Simulation summary

crystal	system	functional	remark	result
AlN (amorphous)	reaction Al-N + NH3 → Al-NH2 + H-N of one molecule with one Al-N bond, at one 2.06 Å bond picked for a low transition state, with the attacked Al bonded to 5 N, and the leaving N to 4 Al at angles of 99°, 116° and 137° to the bond	r2SCAN+rVV10	this method missed its lab check on reaction energies; a learned potential made the glass; other bonds change too; the search is unsure in glasses with a metal	product-state energy with the free molecule plus empty glass as the zero of energy (negative = more stable) 0.29 eV
surface reaction Al(acac)Cl₂(ads) → AlCl₂(ads) + acac(ads) on Al₃Sc(111) with Al/Sc termination	acac: acetylacetonate	optB88-vdW//rev-vdW-DF2	this method puts whole depositions too far uphill	energy change of the surface reaction, each species adsorbed on its own 0.48 eV
reaction cyclo[CH2CH2CH2CHCH]* → cyclo[CH2CH2CHCHCH]* + H* on Mo/Si-terminated tetragonal MoSi2(110)	-	r2SCAN+rVV10//rev-vdW-DF2	not checked against measurements	energy change of the surface reaction, each species adsorbed on its own 0.25 eV
amorphous WO$_{3}$ with 4.1 OH/nm² (model of the native oxide on W)	reaction O-H* + HfCpCl3 → O-HfCl3* + CpH (HfCpCl3 = trichloro(cyclopentadienyl)hafnium), 1.46 nm² cell	optB88-vdW//r2SCAN+rVV10	not checked against measurements; one patch of a glass that a learned potential made	ΔE, separated reactants → adsorbed products -1.33 eV; overall reaction energy, separated reactants to separated products -0.79 eV; product desorption energy 0.54 eV
bond-breaking step BF$_{2}$* → BF* + F* on boron-precovered molybdenum (321), 23.4 B nm⁻²	1.11 nm² cell	r2SCAN+rVV10//rev-vdW-DF2	not checked against measurements; the surface itself rearranges; the layer rearranges into a lower form than its reference; the layer has a lower arrangement that the search missed	energy change of the surface reaction, each species adsorbed on its own 0.21 eV
reaction Rh(EtCp)(CO)2* + O* → Rh(cyclo[C(CHCH3)CHCHCHCH])(CO)2* + OH* on Rh(111)	-	rev-vdW-DF2	this method puts whole depositions too far uphill; a ligand is bound by another atom than usual	energy change of the surface reaction, each species adsorbed on its own -0.52 eV
surface reaction SiCl$_{3}$N(C(CH$_{3}$)(NCH$_{3}$))(CH$_{3}$)(ads) → SiCl$_{2}$N(C(CH$_{3}$)(NCH$_{3}$))(CH$_{3}$)(ads) + Cl(ads) on CoSi$_{2}$(111) with Si termination	-	r2SCAN+rVV10//rev-vdW-DF2	not checked against measurements; a lower, chelated state may have been missed	energy change of the surface reaction, each species adsorbed on its own -1.78 eV
amorphous Al$_{2}$O$_{3}$ surface bearing 7.2 OH groups per nm²	reaction O-H* + WOCl4 → O-WOCl3* + HCl, 1.11 nm² cell	optB88-vdW//r2SCAN+rVV10	not checked against measurements; one patch of a glass that a learned potential made; other bonds change too; the slab has a lower form	ΔE, separated reactants → adsorbed products -1.73 eV; overall reaction energy, separated reactants to separated products -1.20 eV; product desorption energy 0.53 eV
dissociation of adsorbed C$_{2}$H$_{6}$ into 2 adsorbed CH$_{3}$ on Ru/Si-terminated CsCl-type RuSi(110)	-	r2SCAN+rVV10//rev-vdW-DF2	not checked against measurements	energy change of the surface reaction, each species adsorbed on its own 0.83 eV
bond-breaking step that turns adsorbed CHNH$_{2}$ into adsorbed CHNH plus hydrogen adatom on Hf/N-terminated HfN(100)	-	r2SCAN+rVV10//rev-vdW-DF2	not checked against measurements; the program warned about an electronic state	energy change of the surface reaction, each species adsorbed on its own -1.10 eV
clean W(110)	reaction HfCp(OMe)3 → C8H13HfO3* + H* (by C-H scission; HfCp(OMe)3 = (cyclopentadienyl)trimethoxohafnium) at a full inhibitor layer of acetic acid (bound by AcOH → C2H3O2* + ½ H2; 7.4 per nm²), less one molecule per cell,, 1.48 nm² cell	rev-vdW-DF2//r2SCAN+rVV10	not checked against measurements; other bonds change too	ΔE, separated reactants → adsorbed products -0.18 eV
bare Ge(001)-2×1 surface	reaction Sn (second layer) + Ge (top layer) → Sn (top layer) + Ge (second layer) (direct exchange between the top two layers; the two bonded atoms swap places directly, with no adatom or vacancy to help), 2.56 nm² cell	RPBE//r2SCAN+rVV10	not checked against measurements; a bare dimer is flat rather than buckled in some state	reaction energy -0.23 eV; ΔE$_{rxn}$, product at the best site found -0.30 eV
reaction Al(N(CH3)2)(iPr-amd)* → Al(iPr-amd)* + N(CH3)2* on Al-terminated θ-CuAl2(001)	iPr-amd: N,N'-diisopropylacetamidinate	r2SCAN+rVV10//rev-vdW-DF2	this method puts whole depositions too far uphill	energy change of the surface reaction, each species adsorbed on its own 0.28 eV
amorphous SiO2 with 4.1 OH per nm²	reaction O-H* + MoCl5 → O-MoCl4* + HCl at a full inhibitor layer of methanesulfonic acid (bound by MeSO3H + OH* → CH3SO3* + H2O; 3.4 per nm²), less one molecule per cell,, 1.45 nm² cell	HSE06-D3(BJ)//r2SCAN+rVV10	not checked against measurements; one patch of a glass that a learned potential made; the separated products may be too high; the slab has a lower form	overall reaction energy, separated reactants to separated products 0.14 eV
4H-SiC(0001), with one OH on each top Si atom	reaction O-H* + HfCl4 → O-HfCl3* + HCl, 0.98 nm² cell	rev-vdW-DF2//r2SCAN+rVV10	not checked against measurements; on the hexagonally stacked one of this polytype's two terraces	ΔE, separated reactants → adsorbed products -1.19 eV; overall reaction energy, separated reactants to separated products -0.84 eV; product desorption energy 0.35 eV
bare GaN(10-10)	etch step (*N)2(*NH)GaCl → the surface without it + GaCl(g) (GaCl leaving; once the site has reacted with 1 HCl), 0.99 nm² cell	r2SCAN+rVV10	not checked against measurements; it's only for a move to another site	reaction energy (to the adsorbed products, before desorption) 3.51 eV
*SiI$_{2}$N(CH$_{3}$)$_{2}$ → *SiIN(CH$_{3}$)$_{2}$ + *I on C54-TiSi$_{2}$(111) (Si-terminated)	-	r2SCAN+rVV10//rev-vdW-DF2	not checked against measurements	energy change of the surface reaction, each species adsorbed on its own -0.05 eV
Si(100)-(2×1), with one H on each dimer atom	reaction Si-H* + Mo(MeCp)(CO)2(NO) → Si-Mo(CO)2(NO)* + MeCpH (Mo(MeCp)(CO)2(NO) = dicarbonyl(methylcyclopentadienyl)(nitrosyl)molybdenum), 1.18 nm² cell	HSE06-D3(BJ)//r2SCAN+rVV10	not checked against measurements	ΔE, separated reactants → adsorbed products 0.53 eV; overall reaction energy, separated reactants to separated products 1.32 eV; product desorption energy 0.78 eV
SiHCl$_{3}$(ads) → SiHCl$_{2}$(ads) + Cl(ads) on the Ni(111) surface	-	rev-vdW-DF2	not checked against measurements	energy change of the surface reaction, each species adsorbed on its own -1.48 eV
carbon-depositing step CH$_{3}$CC* → CH$_{3}$C* + C* on the (0001) face of ruthenium	-	optB88-vdW//rev-vdW-DF2	not checked against measurements	energy change of the surface reaction, each species adsorbed on its own -0.35 eV
the reaction cyclo[CH(Si)CHCHCHCH]* → (Cp)* + Si* on Ni-terminated δ-Ni2Si(100) (axes b < a < c)	-	rev-vdW-DF2	not checked against measurements; the surface itself rearranges	energy change of the surface reaction, each species adsorbed on its own 0.32 eV
elementary step *PH → *H + *P on Co(0001)	-	rev-vdW-DF2	not checked against measurements	energy change of the surface reaction, each species adsorbed on its own -0.56 eV
reaction Ti(N(CH3)2)2CpN* → Ti(N(CH3)2)CpN* + N(CH3)2* on N/Ti-terminated TiN(100)	-	r2SCAN+rVV10//rev-vdW-DF2	this method puts whole depositions too far uphill	energy change of the surface reaction, each species adsorbed on its own -0.52 eV
decomposition of surface-bound Al(C$_{2}$H$_{5}$)$_{2}$Br to surface-bound Al(C$_{2}$H$_{5}$)Br and C$_{2}$H$_{5}$ on aluminum-terminated Al$_{3}$Ta(110)	-	r2SCAN+rVV10//rev-vdW-DF2	this method puts whole depositions too far uphill	energy change of the surface reaction, each species adsorbed on its own 0.33 eV
Si$_{36}$O$_{75}$H$_{6}$ model of amorphous SiO$_{2}$ with a 1:6 OH-to-Si ratio	reaction Si-O + HCl → Si-Cl + H-O of one molecule with one Si-O bond, at one 1.61 Å bond picked for a low transition state, with the attacked Si bonded to 4 O, and the leaving O to 2 Si at an angle of 140° to the bond	rev-vdW-DF2 on r2SCAN+rVV10 geometries	the same calculation in r2SCAN+rVV10 missed its lab check on reaction energies; the glass is a bond-switching model	product-state energy with the free molecule plus empty glass as the zero of energy (negative = more stable) 0.44 eV
CCHO(ads) → CCO(ads) + H(ads) on the Ir(211) surface	-	optB88-vdW//rev-vdW-DF2	not checked against measurements	energy change of the surface reaction, each species adsorbed on its own -0.16 eV
the reaction AlH(CH3)2* → Al(CH3)2* + H* on Al/Ni-terminated NiAl(110) precovered with 8.5 CO per nm²	0.94 nm² cell	rev-vdW-DF2	this method puts whole depositions too far uphill; the products may have a lower form, or attract	energy change of the surface reaction, each species adsorbed on its own -0.21 eV
NiSi(010) surface step Si$_{3}$H$_{8}$(ad) → SiH$_{3}$SiHSiH$_{3}$(ad) + H(ad) (Ni/Si-terminated, cell edges b < a < c)	-	rev-vdW-DF2	not checked against measurements; an adsorbate has partly split; the surface itself rearranges; a bond is so stretched that an adsorbate may be little more than its pieces	energy change of the surface reaction, each species adsorbed on its own -0.86 eV
decomposition of surface-bound SiH$_{3}$SiH$_{2}$SiH$_{2}$ to surface-bound SiH$_{2}$SiH$_{2}$ and SiH$_{3}$ on silicon-terminated Mo$_{5}$Si$_{3}$(110)	-	r2SCAN+rVV10//rev-vdW-DF2	not checked against measurements; a bond is so stretched that an adsorbate may be little more than its pieces	energy change of the surface reaction, each species adsorbed on its own -1.02 eV
CH$_{2}$C(CH$_{2}$)NH$_{2}$(ads) → CH$_{2}$C(CH$_{2}$)NH(ads) + H(ads) on Si-terminated NiSi$_{2}$(111)	-	r2SCAN+rVV10//rev-vdW-DF2	not checked against measurements	energy change of the surface reaction, each species adsorbed on its own -0.37 eV
clean strained-Si (001) surface (2×1, +3.0% in-plane strain)	reaction Al (adatom) + Si (top layer) → Al (top layer) + Si (adatom) (an adatom's exchange into the top layer), 2.51 nm² cell	RPBE//r2SCAN+rVV10	not checked against measurements; a bare dimer is flat rather than buckled in some state; its electronic state is in doubt; on this stretched face a flat dimer may be lower	reaction energy 0.42 eV
non-crystalline SiC hydrogenated to 42 at.% H (cell formula Si$_{40}$C$_{44}$H$_{60}$)	reaction Si-Si + NH3 → Si-NH2 + H-Si of one molecule with one Si-Si bond, at one 2.39 Å bond picked for a low product, with the attacked Si bonded to 1 H, 2 C and 1 Si, and the leaving Si to 2 C and 2 Si at angles of 95°, 115° and 130° to the bond	PBE0-D3(BJ) on r2SCAN+rVV10 geometries	the same calculation in r2SCAN+rVV10 missed its lab check on reaction energies; the glass is a bond-switching model	product-state energy with the free molecule plus empty glass as the zero of energy (negative = more stable) -0.29 eV